{"formula": "C24H22Na2O12P4", "sg": "P-1", "xc": "r2SCAN+rVV10", "electrons per atom (filled shells, H 1s)": 0.6, "band centre from the valence band top (filled shells, H 1s) [eV]": -6.06, "electrons per atom (filled shells, C 2p)": 2.9, "band centre from the valence band top (filled shells, C 2p) [eV]": -4.44, "electrons per atom (filled shells, P 3p)": 1.3, "band centre from the valence band top (filled shells, P 3p) [eV]": -6.02}
{"formula": "Pd6AuIn", "sg": "P-6m2", "xc": "DFT-r2SCAN", "electrons per atom (filled shells, In 5p)": 1.9, "band centre from the Fermi level (filled shells, In 5p) [eV]": -3.63}
{"formula": "CrFeSb4", "sg": "P2/m", "xc": "DFT-r2SCAN", "electrons per atom (filled shells, Cr 3d)": 5.0, "band centre from the Fermi level (filled shells, Cr 3d) [eV]": -1.82, "electrons per atom (filled shells, Fe 3d)": 7.0, "band centre from the Fermi level (filled shells, Fe 3d) [eV]": -1.82, "electrons per atom (filled shells, Sb 5s)": 1.7, "band centre from the Fermi level (filled shells, Sb 5s) [eV]": -9.26}
{"formula": "TlSr2AtO6", "sg": "R3", "xc": "DFT-r2SCAN", "electrons per atom (filled shells, O 2p)": 5.1, "band centre from the valence band top (filled shells, O 2p) [eV]": -2.67}